Simulation summary

Formula; Space group; System; Functional; Remark; Result
AuRhO2; P63/mmc; neutral Au interstitial, 32-atom cell; r2SCAN+D3(BJ); -; calculated gap between the highest occupied and lowest unoccupied levels 0.000 eV
orthorhombic InGa3As2Sb2; Cmm2; -; rev-vdW-DF2; -; calculated gap between the highest occupied and lowest unoccupied levels 0.000 eV
tetragonal InPO4 (indium phosphate); I4_1/amd; neutral P vacancy, cell size N_atoms = 36; HSE06; -; "calculated gap between the highest occupied and lowest unoccupied levels 2.124 eV; net spin magnetic moment per cell 1 μ_B; highest spin moment of any atom 0.791 μ_B"
tetragonal scheelite BiVO4; I41/a; Ir substituting for V, 1 in 4; AM05+U; -; calculated gap between the highest occupied and lowest unoccupied levels 0.000 eV
trigonal Ga8TeSe4S3; P3m1; Sn replacing Ga (site 1 of 8), sublattice concentration 1/24; rVV10; doubtful; calculated gap between the highest occupied and lowest unoccupied levels 0.000 eV
InAl3B2As6; P1; Si substituting for B (site 1 of 2), 1 in 4; r²SCAN; -; calculated gap between the highest occupied and lowest unoccupied levels 0.000 eV
kesterite CZTS; -; Hf replacing Zn, sublattice concentration 1/5; HSE06; -; calculated gap between the highest occupied and lowest unoccupied levels 0.000 eV
monoclinic Zn2Sn2PAs3; C2; -; LDA; -; calculated gap between the highest occupied and lowest unoccupied levels 0.017 eV
orthorhombic Ba3PtAs4; Immm; neutral interstitial He atom, cell size N_atoms = 40; vdW-DF-cx; -; calculated gap between the highest occupied and lowest unoccupied levels 0.000 eV
orthorhombic ordered Ge0.4Si0.6; Imma; -; GFN1-xTB (tight binding); -; calculated gap between the highest occupied and lowest unoccupied levels 0.116 eV
tetragonal Ag6SiSO8; I4_1/amd; Cu replacing Ag (5-fold site), sublattice concentration 1/12; PBE0; -; calculated gap between the highest occupied and lowest unoccupied levels 1.904 eV
orthorhombic CuSiO3 (copper metasilicate); Pmma; Ge replacing Cu, sublattice concentration 1/6; HSE06+D3(BJ); not the ground state; "calculated gap between the highest occupied and lowest unoccupied levels 3.225 eV; net spin magnetic moment per cell 5 μ_B; highest spin moment of any atom 0.785 μ_B"
orthorhombic Ge2Si7C; Imm2; Sn replacing Ge (next to 2 C and 2 Si), dopant: Sn, 25%; GAM; -; calculated gap between the highest occupied and lowest unoccupied levels 0.000 eV
RuCuAl; F-43m; Rh substituting for Ru, 1 in 8; AM05; -; calculated gap between the highest occupied and lowest unoccupied levels 0.000 eV
SnGe2C; P-6m2; neutral C vacancy, 32-atom cell; HSE06; -; calculated gap between the highest occupied and lowest unoccupied levels 0.000 eV
rhombohedral In7GaP4As4; R3m; neutral P vacancy (site 1 of 4), cell size N_atoms = 48; TM; doubtful: the moment doesn't fit the electron count, so bands are partly filled on this k-mesh; calculated gap between the highest occupied and lowest unoccupied levels 0.000 eV